Computed values

Q: What does TASK give for an O vacancy near the interface of amorphous HfO2 on amorphous InGa3Zn2O8 (6.3 Å into the amorphous InGa3Zn2O8 from interface 1, at a site bonded to 2 Ga + 1 In) (remark: one site in one model; a metastable level in HSE06; the glass itself may hold the carrier; a nearby site is lower; a lower state of another sort isn't counted; a lower structure may be missing; the same calculation in HSE06 missed its lab check)?
A: The Et − Ev (+2/+1), a-InGa3Zn2O8 is 1.99 eV.

Task: estimate the DFT (r2SCAN) result for oxygen-vacancy–hydrogen complex near the interface of an amorphous Al2O3 film on amorphous InGa3Zn2O8 (1.1 Å into the a-InGa3Zn2O8 from interface 1) (remark: one site in one model; a metastable level in HSE06; the glass itself may hold the carrier; the passivant doesn't stay bonded at the defect; includes a wider rearrangement of the stack; the same calculation in HSE06 missed its lab check).
Answer: Et − Ev (+2/+1), a-InGa3Zn2O8 1.50 eV